r2SCAN+rVV10 gives SnGeSeTe [Pmc21] (+1% biaxial strain in the (100) plane) a distance from selenium to the furthest atom in its first coordination sphere of 2.778 Å and an ε_⊥ (normal to the (100) plane) of -0.503 %.